bare m-HfO<sub>2</sub>(001) surface, surface Hf atom (bonded to 4 O, and to 2 O of the adsorbate; 0.8 Å below the adsorbate-free surface's top heavy atom) beside reacted acetylacetone (enol) (split into C5H7O2 (on Hf) and H (on O)), adsorbed at a surface density of 0.95 × 10¹⁴ per cm² by HSE06 ΔSCF on r2SCAN+rVV10 geometries (remark: its lab check passed, but had no case like this; the surface is metastable, as it has a lower form; its calibration, in a metal, may not carry over; other products may be lower; less sure for a transition metal in a compound) → core-level Hf 4f7/2 binding energy (from the vacuum level of the adsorbate-free surface, calibrated to one measured line) 22.10 eV
Mo(110) (clean surface), Hf atom (bonded to 4 Br, and to 4 Mo of the surface) of intact adsorbed HfBr4, adsorbed at a surface density of 0.89 × 10¹⁴ per cm² by r2SCAN ΔSCF on r2SCAN+rVV10 geometries (remark: its lab check passed, but had no case like this; partly dissociated, with a bond stretched by over 18%; its calibration, in a metal, may not carry over; less sure for a transition metal in a compound) → core-level Hf 4f7/2 binding energy (from the Fermi level, calibrated to one measured line) 15.21 eV